Q: What does PET-OMAD-S (machine-learned potential) give for NbSi5Mo2Ru4 [I4/mmm, No. 139]?
A: The compression modulus is 245 GPa.

Q: What does PET-MAD-S 1.6 (machine-learned potential) give for Sc2SbSe [R3m]?
A: The compression modulus is 73 GPa.

Task: estimate the MACE-MPA-0 (machine-learned potential) result for GaB2P3 [Imm2, No. 44].
Answer: compression modulus 102 GPa

Task: estimate the GGA-PBEsol result for TiSrF5 [C2/c, No. 15].
Answer: compression modulus 66 GPa

Task: estimate the GGA-PBEsol result for SnSc2N3 [Immm, No. 71].
Answer: compression modulus 164 GPa

Q: What does PET-OMat-S (machine-learned potential) give for Ru5CoW2 [I4/mmm, No. 139]?
A: The compression modulus is 289 GPa.

Task: estimate the PBE0 result for Ga2NaLiS4 [I-4, No. 82].
Answer: compression modulus 44 GPa

Q: What does GGA-PBEsol give for Hg3ZnCu4La2 [C222, No. 21]?
A: The compression modulus is 86 GPa.